Formula; Space group; experiment; Method; Remark; Result
MoBO3; P63/m; -; r²SCAN+U; -; "largest local moment 1.76 μ_B; μ_0M_s 0.00 T; ferromagnetic stabilization energy relative to the lowest competing magnetic order -145 meV per magnetic atom"
CoFe2Te3; Pmmn; -; r²SCAN; -; "largest local moment 3.15 μ_B; μ_0M_s 0.00 T; ferromagnetic stabilization energy relative to the lowest competing magnetic order -85 meV per magnetic atom"
Sr3FeWMoO9; P4mm; -; r²SCAN; -; "largest local moment 3.66 μ_B; μ_0M_s 0.00 T; absolute value of the spin polarization at E_F 0.00 %; ferromagnetic stabilization energy relative to the lowest competing magnetic order -145 meV per magnetic atom"
CuFe2P2N5; Cmc21; -; r²SCAN+rVV10; -; "largest local moment 3.04 μ_B; μ_0M_s 0.00 T; ferromagnetic stabilization energy relative to the lowest competing magnetic order -142 meV per magnetic atom"
CuPt2SnO7; P-1; -; r²SCAN+U; -; "largest local moment 0.68 μ_B; μ_0M_s 0.00 T; ferromagnetic stabilization energy relative to the lowest competing magnetic order -4 meV per magnetic atom"
L10 CoNi; P4/mmm; CoNi (Fm-3m): ordered moment 1.8 μB (for Co, neutron diffraction), saturation moment per atom 1.2 μB (extrapolated to 0 K and infinite field, magnetic induction); r²SCAN; -; "largest local moment 2.00 μ_B; μ_0M_s 1.42 T; absolute value of the spin polarization at E_F 57 %; ferromagnetic stabilization energy relative to the lowest competing magnetic order 121 meV per magnetic atom"
Y3MgC; Pm-3m; -; r²SCAN; -; "largest local moment 0.22 μ_B; μ_0M_s 0.10 T; absolute value of the spin polarization at E_F 55 %"
LuCu2O4; I41/a; -; r²SCAN+U; -; largest local moment 0.64 μ_B
PbCu2WO6; Pbca; -; r²SCAN+U; -; "largest local moment 0.66 μ_B; μ_0M_s 0.00 T; ferromagnetic stabilization energy relative to the lowest competing magnetic order -4 meV per magnetic atom"
La8Sn4O3; Pmm2; -; r²SCAN+rVV10; the magnetic order is undecided; "largest local moment 0.07 μ_B; μ_0M_s 0.02 T; absolute value of the spin polarization at E_F 33 %"
La3VO6; Cmc21; -; r²SCAN+U; the magnetic order is undecided; "largest local moment 1.44 μ_B; μ_0M_s 0.15 T; ferromagnetic stabilization energy relative to the lowest competing magnetic order 0.0 meV per magnetic atom"
Mn2TiO6; P1; -; r²SCAN; -; "largest local moment 2.46 μ_B; μ_0M_s 0.00 T; ferromagnetic stabilization energy relative to the lowest competing magnetic order -18 meV per magnetic atom"
Mn4B6O13; I-43m; -; r²SCAN+U; -; "largest local moment 4.07 μ_B; μ_0M_s 0.00 T; ferromagnetic stabilization energy relative to the lowest competing magnetic order -44 meV per magnetic atom"
Co2Pt6BeSi3; F-43m; -; r²SCAN; -; "largest local moment 1.11 μ_B; μ_0M_s 0.00 T; absolute value of the spin polarization at E_F 0.00 %; ferromagnetic stabilization energy relative to the lowest competing magnetic order -25 meV per magnetic atom"
technetium tetrafluoride (TcF4); I4/mmm; -; optB86b-vdW; -; "largest local moment 1.48 μ_B; μ_0M_s 0.00 T; ferromagnetic stabilization energy relative to the lowest competing magnetic order -130 meV per magnetic atom"
Mn2Ge3O8; C2/m; -; r²SCAN+U; -; "largest local moment 4.19 μ_B; μ_0M_s 0.00 T; ferromagnetic stabilization energy relative to the lowest competing magnetic order -3 meV per magnetic atom"